Computed values

We ran HSE06+D3(BJ)//r²SCAN+rVV10 on 2-atom Cu cluster on H-covered Si(100)-(2×1), each dimer atom bearing one H (lowest-lying isomer found, unreacted with the support) (remark: the same calculation in r2SCAN+rVV10 missed its lab check; an atom lies within the surface; includes the cost of raising sunken adatoms to the surface) and found that its binding energy per atom against isolated adatoms (positive if bound) is 0.37 eV and its energy to detach one atom as an isolated adatom is 0.74 eV.
We ran DFT-PBEsol on Mo6 supported on trimethylsilylated α-cristobalite SiO₂(101) with OSiMe3 and OH surface densities of 2.4 and 2.4 nm⁻², respectively (lowest-lying isomer found, unreacted with the support) (remark: the same calculation in r2SCAN+rVV10 missed its lab check; an atom lies within the surface; may include a change of the surface itself; includes the cost of raising sunken adatoms to the surface; rests on an intact structure that is metastable against reacting with the surface) and found that its binding energy per atom against isolated adatoms (positive if bound) is 3.89 eV and its energy to detach one atom as an isolated adatom is 5.15 eV.
When Bi_4 cluster supported on a MoS₂ monolayer (lowest-lying isomer found, unreacted with the support) is calculated with HSE06+D3(BJ)//r²SCAN+rVV10 (remark: the same calculation in r2SCAN+rVV10 missed its lab check), the binding energy per atom against isolated adatoms (positive if bound) is 1.85 eV, the binding energy per atom against free atoms (positive if bound) is 2.40 eV and the energy to split into adsorbed clusters of 2 and 2 atoms is 3.23 eV.
We ran r²SCAN+rVV10 on a cluster of 2 Ta atoms on TiN(111) where the next N layer is replaced in full by NH (minimum-energy geometry found, adsorbate–surface reaction allowed) (remark: this method missed its lab check; it reacts with the surface, and a lower structure may well be missing; an idealized termination) and found that its binding energy per atom against isolated adatoms (positive if bound) is -0.63 eV, its energy per atom relative to the bulk metal is 0.58 eV and its binding energy per atom against free atoms (positive if bound) is 7.72 eV.